HSE06 + spin-orbit coupling gives conduction-band electrons in GaGeAsS (P3m1) a thermopower at 900 K for a doping level of 1e+18 cm⁻³ of -691 μV/K, a thermopower at 900 K for a doping level of 1e+19 cm⁻³ of -493 μV/K, a thermopower at 900 K for a doping level of 1e+20 cm⁻³ of -300 μV/K and a thermopower at 900 K for a doping level of 1e+21 cm⁻³ of -129 μV/K.
HSE06 + spin-orbit coupling predicts that free holes in Ba2TeSe5 (Cm) has a thermopower at 900 K for a doping level of 1e+18 cm⁻³ of 613 μV/K, a thermopower at 900 K for a doping level of 1e+19 cm⁻³ of 471 μV/K, a thermopower at 900 K for a doping level of 1e+20 cm⁻³ of 279 μV/K and a thermopower at 900 K for a doping level of 1e+21 cm⁻³ of 113 μV/K.
r2SCAN + spin-orbit coupling predicts that conduction-band electrons in MoO3 (Pc) has a thermopower at 600 K for a doping level of 1e+18 cm⁻³ of -766 μV/K, a thermopower at 600 K for a doping level of 1e+19 cm⁻³ of -567 μV/K, a thermopower at 600 K for a doping level of 1e+20 cm⁻³ of -370 μV/K and a thermopower at 600 K for a doping level of 1e+21 cm⁻³ of -184 μV/K.
hybrid DFT (HSE06) gives MgNbRuIn (F-43m) an electronic dielectric constant of 25.1, an index of refraction (n) of 5.01, a Δn of 0.000, a below-bandgap Fresnel reflectance of 0.445 and an αel of 14.3 Å³ per formula unit.